Simulation summary

Q: What does harmonic transition-state theory on r²SCAN+rVV10//rev-vdW-DF2 give for the conversion of adsorbed TaBr5 and adsorbed AlI3 into adsorbed AlBrI3 and adsorbed TaBr4 on Al-terminated Al3Ta(110) (remark: the same calculation in rev-vdW-DF2 missed its lab check on barriers; a bond is so stretched that an adsorbate may be little more than its pieces; further bonds break past the saddle)?
A: The log10 of the reverse rate coefficient in s⁻¹ per surface site at 300 °C, for unit coverages of the reacting species is 1.4.

Q: What does ωB97M-V//r²SCAN+rVV10 give for the reaction MoCl5 → MoCl4* + Cl* (dissociative adsorption) on bare α-Al2O3(0001) (1.37 nm² cell) (remark: r2SCAN+rVV10 missed its lab check on barriers; a lower path may exist; the saddle covers only part of the step)?
A: The activation barrier from the start of the path is 0.17 eV and the transition-state energy relative to the separated reactants is -2.96 eV.